First-principles data

Task: estimate the r²SCAN+rVV10 result for Ba₈ZrTi₇O₂₄ in I4mm, tetragonal.
Answer: formation energy from the elements -3.51 eV atom⁻¹